We ran r2SCAN + SOC on CsBaNbS₄ [P2₁/m] and found that its SOC-induced valence-band spin splitting is 0.00 meV, its VB spin-splitting coefficient α is 0.00 eV Å, its spin-splitting energy ΔE (CB) is 0.00 meV and its conduction-band spin-splitting constant α is 0.00 eV Å.
We ran r2SCAN + SOC on K₅LiO₂S [P4/mmm] and found that its SOC-induced valence-band spin splitting is 0.00 meV, its VB spin-splitting coefficient α is 0.00 eV Å, its spin-splitting energy ΔE (CB) is 0.00 meV and its conduction-band spin-splitting constant α is 0.00 eV Å.
When Cs2KNaH4 [P2/m] is calculated with r2SCAN + SOC, the SOC-induced valence-band spin splitting is 0.00 meV, the VB spin-splitting coefficient α is 0.00 eV Å, the spin-splitting energy ΔE (CB) is 0.00 meV and the conduction-band spin-splitting constant α is 0.00 eV Å.
We ran r2SCAN + SOC on Cu2MgTiSe4 [I-42m] and found that its SOC-induced valence-band spin splitting is 0.00 meV, its VB spin-splitting coefficient α is 0.08 eV Å and its spin-splitting energy ΔE (CB) is 0.00 meV.